r²SCAN predicts that tetragonal Ba2Mg4AlGe3 (#115) has a Ge 4p orbital occupancy per atom of 4.1 and an occupied Ge 4p band center relative to the Fermi level of -1.76 eV. r²SCAN predicts that Zr2Nb (P4/nmm) has a hyperbolic bandwidth of 0.00 eV and an avg. Im ε_inter for λ from 800 to 2500 nm of 47. r²SCAN predicts that monoclinic SrPdGeO5 (#15) has an energy above hull (E_hull) of 32 meV per atom, a cohesive energy per atom of 4.71 eV atom⁻¹ and a density of 5.63 g/cm3. r²SCAN predicts that rhombohedral Ti3Nb3Au2 (#155) has an unscreened Drude plasma frequency ħω_p of 2.40 eV, a lowest plasmon excitation energy of 14.54 eV, a −Re(ε)/Im(ε) at a wavelength of 633 nm of 0.42, a solar-weighted absorptance of an optically thick sample of 33 %, a visible light transmittance of a 10 nm film of 17 % and a hyperbolic bandwidth of 0.00 eV. r2SCAN+U gives monoclinic Tl2CdNp3O12 (#12) a net spin moment of 0.06 Bohr magnetons per atom. r²SCAN predicts that tetragonal RbLiZnS2 (#119) has a Rb 4p orbital occupancy per atom of 6.0, a band center ε_4p − E_VBM of occupied Rb states of -10.23 eV, a Zn 3d orbital occupancy per atom of 10, a band center ε_3d − E_VBM of occupied Zn states of -5.86 eV, a S 3p orbital occupancy per atom of 5.3 and a band center ε_3p − E_VBM of occupied S states of -1.51 eV. r²SCAN gives rhombohedral Ca2Pd6ZnB (#166) a volume-normalised absorption cross-section of a small spherical particle in water over 400–700 nm of 18 μm²/μm³ and a volume-normalised absorption cross-section of a small spherical particle in water over 700–1350 nm of 4.8 μm²/μm³. r²SCAN predicts that tetragonal Cr2CoIr (#123) has a ρλ figure of merit along the worst transport axis of 6.99 ×10⁻¹⁶ Ω m² and a spin polarization P of the electric current of -6 %. r²SCAN predicts that hexagonal Sr2Rh12Si7 (#174) has a ρλ figure of merit along the worst transport axis of 42.3 ×10⁻¹⁶ Ω m². r²SCAN gives rhombohedral Y3Ni7B2 (#166) a ρλ figure of merit along the worst transport axis of 18.4 ×10⁻¹⁶ Ω m². r2SCAN+U+rVV10 predicts that monoclinic Ag2PbNiCl8 (#10) has a volume of 24.1 A^3/atom. HSE06 gives Mg30CrTiO32 (P4/mmm) a largest absolute integrated magnetization in any Cr atomic sphere of 3.17 μB and a largest absolute integrated magnetization in any Ti atomic sphere of 1.33 μB. r²SCAN predicts that tetragonal YFe9Al2 (#127) has a volume of 13.9 A^3/atom. r²SCAN predicts that tetragonal Ni4Rh4Ga (#139) has a single-crystal elastic constant C11 of 374 GPa, a single-crystal elastic constant C12 of 105 GPa, a single-crystal elastic constant C13 of 161 GPa, a single-crystal elastic constant C33 of 303 GPa, a single-crystal elastic constant C44 of 123 GPa and a single-crystal elastic constant C66 of 50.6 GPa. r²SCAN gives tetragonal Ti2Pd3Ag (#123) a Ti 3d orbital occupancy per atom of 2.7, an occupied Ti 3d band center relative to the Fermi level of -2.39 eV, a Pd 4d orbital occupancy per atom of 9.3, an occupied Pd 4d band center relative to the Fermi level of -3.71 eV, an Ag 4d orbital occupancy per atom of 9.8 and an occupied Ag 4d band center relative to the Fermi level of -4.62 eV. r2SCAN+rVV10 shifted to the HSE06 gap predicts that orthorhombic C9H20N2O4 (#36) has an a-axis refractive index at 589 nm of 1.53, an index of refraction for b-polarized light (589 nm) of 1.60 and an index of refraction for c-polarized light (589 nm) of 1.62. r²SCAN gives rhombohedral CaTiSb(PO4)3 (#161) a Ti 3d orbital occupancy per atom of 1.9, a band center ε_3d − E_VBM of occupied Ti states of -4.31 eV, a Sb 5s orbital occupancy per atom of 1.6, a band center ε_5s − E_VBM of occupied Sb states of -5.63 eV, a Sb 5p orbital occupancy per atom of 1.4 and a band center ε_5p − E_VBM of occupied Sb states of -4.46 eV. HSE06 predicts that monoclinic Tl2UBr4F2 (#12) has a calculated minimum direct band gap of 3.55 eV. r²SCAN predicts that tetragonal Ce5Tl3 (#140) has a Tl 6p orbital occupancy per atom of 2.2 and an occupied Tl 6p band center relative to the Fermi level of -1.18 eV. r2SCAN+rVV10 gives triclinic C16H22O2 (#2) a ∂E_g/∂p of -152 meV/GPa, a calculated ∂E_g/∂(ln V) of 1.56 eV, a calculated derivative of the smallest direct gap with respect to ln V of 1.50 eV and an incompressibility K of 10.3 GPa. r2SCAN+rVV10 predicts that triclinic C14H7Cl2FN2O3 (#2) has an average net Bader charge per C atom of 0.46 e, an average net Bader charge per H atom of 0.11 e, an average net Bader charge per O atom of -1.17 e, an average net Bader charge per N atom of -1.28 e, an average net Bader charge per Cl atom of -0.21 e and an average net Bader charge per F atom of -0.69 e. r²SCAN gives hexagonal Y5NiPb3 (#193) a V_zz(Ni) of -2.26 ×10²¹ V/m², an asymmetry parameter of the electric field gradient at Ni of 0.00, a size of the Ni NMR quadrupolar coupling C_Q of 8.85 MHz, a Ni NQR frequency ν_NQR (highest line) of 4.42 MHz, a V_zz(Pb) of 29.5 ×10²¹ V/m² and an asymmetry parameter of the electric field gradient at Pb of 0.28. r²SCAN gives D024 ZrPt3 (#194) a single-crystal elastic constant C11 of 399 GPa, a single-crystal elastic constant C12 of 169 GPa, a single-crystal elastic constant C13 of 157 GPa, a single-crystal elastic constant C33 of 409 GPa and a single-crystal elastic constant C44 of 94.6 GPa. r2SCAN+U predicts that tetragonal Rb2BaU2O7 (#139) has an energy above hull (E_hull) of 0.0 meV per atom and a density of 6.78 g/cm3.